{"compound": "InGaS₂", "space_group": "P2₁/m, #11", "method": "r²SCAN", "static permittivity": 13.0}
{"compound": "SrLaCuGa", "space_group": "F4̄3m, #216", "system": "constrained to the CaLaCuGa lattice", "method": "HSE06", "calculated band gap [eV]": 0.00}
{"compound": "In2Ga2PSb3", "space_group": "P3m1", "system": "-0.8% uniaxial strain along [0001]", "method": "GGA-PBEsol", "lowest optical phonon at the zone centre (negative if imaginary) [cm⁻¹]": 25.18}
{"compound": "cubic titanium(IV) sulfide", "method": "PET-OMAD-S (machine-learned potential)", "remark": "without LO-TO splitting", "top optical phonon [cm⁻¹]": 366}
{"compound": "Ta₃Cr", "space_group": "P4/mmm, #123", "method": "rSCAN", "remark": "doubtful: a missing or small moment may come from starting with too little spin, or none", "density of states within about 0.2 eV of the Fermi level [states/eV per atom]": 1.260, "mean Fermi velocity [10⁵ m/s]": 4.703}
{"compound": "MgSnF₆ (magnesium hexafluorostannate)", "space_group": "R3̄, #148", "method": "HSE06", "remark": "without LO-TO splitting", "top optical phonon [cm⁻¹]": 647}
{"compound": "Zr6RhNi", "space_group": "Pm-3", "method": "r²SCAN", "volume [Å³ per atom]": 19.7}
{"compound": "Cr₃N₂", "space_group": "R3̄m, #166", "method": "GGA-PBEsol", "remark": "doubtful", "energy of formation [eV per atom]": -0.41}
{"compound": "Mg2Cd3S4Se", "space_group": "R3m", "system": "-1.5% biaxial strain in the (10-10) plane", "method": "DSH", "calculated band gap [eV]": 2.74}
{"compound": "La₂AgF₈", "space_group": "C2/m, #12", "method": "r2SCAN+rVV10", "calculated band gap [eV]": 0.00}
{"compound": "HfTaNbC₃", "space_group": "Imm2, #44", "system": "-1.5% uniaxial deformation along [100]", "method": "BEEF-vdW", "density of states within about 0.2 eV of the Fermi level [states/eV per atom]": 0.303}
{"compound": "Ti3VSi4", "space_group": "Pmmm", "method": "HSE06", "calculated band gap [eV]": 0.00}
{"compound": "Ga₄AlN₃Sb₂", "space_group": "R3m, #160", "method": "HSE06", "energy of formation [eV per atom]": -0.35}
{"compound": "K₄H₂O₂BrCl", "space_group": "Pm, #6", "method": "GGA-PBEsol", "shear modulus (Hill average) [GPa]": 6.78, "Young's modulus (Hill average) [GPa]": 18.16, "Poisson's ratio (Hill average)": 0.340, "longitudinal speed of sound in a polycrystal [km/s]": 3.438, "transverse speed of sound in a polycrystal [km/s]": 1.694}
{"compound": "BaHfIrAl", "space_group": "F4̄3m, #216", "method": "BLYP", "remark": "doubtful: the gap is so narrow that the bands may be crossed or inverted", "calculated smallest direct gap [eV]": 0.681}
{"compound": "HfTiZrNi4Sb4", "space_group": "I-4", "method": "r2SCAN+rVV10", "mean electron mass [electron masses]": 0.89}